the tetragonal Cu5Pd2Rh (100) surface [I4/mmm] (3.8 Å thick film) was studied in HSE, where its DOS within ~0.2 eV of EF equals 0.404 states/eV per atom.
tetragonal FeMnBaAs2 [I-4m2] was studied in GGA-PBEsol (remark: doubtful), where its DOS within ~0.2 eV of EF equals 0.626 states/eV per atom, its spin polarisation near the Fermi level equals 35.19 %, its Hill shear modulus equals 37.46 GPa, its Young's modulus (Voigt–Reuss–Hill average) equals 91.03 GPa, its C11 equals 100.4 GPa and its C12 equals 15.94 GPa.
the orthorhombic TaZrC2 (010) surface [Pmmn] (9.1 Å thick film) was studied in mBEEF, where its DOS within ~0.2 eV of EF equals 0.192 states/eV per atom.
Ni3Si [I4/mmm] was studied in r²SCAN+rVV10, where its DOS within ~0.2 eV of EF equals 1.016 states/eV per atom.